First-principles data

Task: estimate the r²SCAN result for palladium(II) fluoride (PdF$_{2}$) in I4/m.
Answer: maximum atomic magnetic moment μ$_{max}$ 1.36 μ_B, volume magnetization μ$_{0M}$ 0.00 T and E(lowest non-FM order) − E(FM) -65 meV per magnetic atom

Q: What does r2SCAN+rVV10 give for BiMnSbS$_{4}$ in P2$_{1}$?
A: The maximum atomic magnetic moment μ$_{max}$ is 4.28 μ_B, the volume magnetization μ$_{0M}$ is 0.00 T and the E(lowest non-FM order) − E(FM) is -16.2 meV per magnetic atom.

Task: estimate the r²SCAN result for KNb$_{2}$O$_{5}$ in Pnma.
Answer: maximum atomic magnetic moment μ$_{max}$ 0.19 μ_B, volume magnetization μ$_{0M}$ 0.00 T and E(lowest non-FM order) − E(FM) -20 meV per magnetic atom

Task: estimate the r²SCAN result for CmC6 in Cmcm.
Answer: maximum atomic magnetic moment μ$_{max}$ 6.39 μ_B, volume magnetization μ$_{0M}$ 0.00 T, magnitude of the spin polarisation of the Fermi-level density of states 0.00 % and E(lowest non-FM order) − E(FM) -35 meV per magnetic atom